Simulation summary

Calculations on ordered Al₀.₅Ga₀.₅ (space group R3̄m, no. 166) ((0001) in-plane biaxial strain of -1%) with r²SCAN (remark: doubtful: the k-mesh, or the interpolation on it, may be too coarse) yield a frequency of the lowest Γ-point optical mode (negative values denote imaginary frequencies) of 100.9 1/cm.
Calculations on C₈H₆F₃NO (space group P1̄, no. 2) (under 4.5 GPa) with rVV10 yield a frequency of the lowest Γ-point optical mode (negative values denote imaginary frequencies) of 66.50 1/cm.
With PET-OMAD-S (machine-learned potential), we obtain for Au₂InSeS₂ (space group Cc, no. 9) a frequency of the lowest Γ-point optical mode (negative values denote imaginary frequencies) of 45.36 1/cm.
Calculations on Mo₃RuIrPt (space group Amm2, no. 38) with PET-OMat-S (machine-learned potential) yield a frequency of the lowest Γ-point optical mode (negative values denote imaginary frequencies) of 77.61 1/cm.
With MACE-MPA-0 (machine-learned potential), we obtain for HgGa4P4Te (space group R3m) a frequency of the lowest Γ-point optical mode (negative values denote imaginary frequencies) of 25.50 1/cm.
With SevenNet-0 (machine-learned potential), we obtain for Sc₅Co₄Cu (space group P4/mmm, no. 123) a frequency of the lowest Γ-point optical mode (negative values denote imaginary frequencies) of 51.08 1/cm.
Calculations on Fe₃Co₃Ni₂ (space group P4mm, no. 99) with MACE-MPA-0 (machine-learned potential) yield a frequency of the lowest Γ-point optical mode (negative values denote imaginary frequencies) of 108.0 1/cm.
Calculations on YCoF₆ (space group R3̄, no. 148) with PET-OMat-S (machine-learned potential) yield a frequency of the lowest Γ-point optical mode (negative values denote imaginary frequencies) of 80.65 1/cm.
With r2SCAN+D3(BJ), we obtain for C₁₀H₁₀Br₂N₂ (space group P1̄, no. 2) (under 4 GPa) (remark: doubtful: the cell isn't fully relaxed) a frequency of the lowest Γ-point optical mode (negative values denote imaginary frequencies) of -41.31 1/cm.
With PBEsol, we obtain for SrHfN₂O₈ (space group P3̄, no. 147) a frequency of the lowest Γ-point optical mode (negative values denote imaginary frequencies) of 54.58 1/cm, an absorption edge at α = 10 μm⁻¹ of 4.091 eV, a R(589 nm) of 11.31 %, a refractive index at 589 nm of 2.014, an imaginary part of the refractive index at 589 nm of 0.000 and a refractive index at 193 nm of 1.811.
With PBEsol, we obtain for V₂Cu (space group Fmmm, no. 69) a frequency of the lowest Γ-point optical mode (negative values denote imaginary frequencies) of 122.1 1/cm.
With PBEsol, we obtain for Na₂MgSnS₄ (space group I4̄2m, no. 121) a frequency of the lowest Γ-point optical mode (negative values denote imaginary frequencies) of 58.45 1/cm, an average high-frequency dielectric constant of 5.377, a zero-frequency electronic refractive index (directional average) of 2.319 and a birefringence Δn (ne − no) of 0.162.